Crystal & Space group & Method & Calculated VBM–CBM gap [eV] & measured \\
\hline
rutile SnO$_{2}$ & P4$_{2}$/mnm & GW (G₀W₀@PBE) & 2.41 & band gap 3.7 eV (rutile) \\